AlGa₂P₂Sb [Cm], (100) in-plane biaxial strain of +2% by PBEsol → volume 23 Å³ per atom
LaPt₂Ge₂ [I4/mmm], fixed LaFe₂Ge₂ cell by HSE12 → density of states within about 0.2 eV of the Fermi level 0.440 states/eV per atom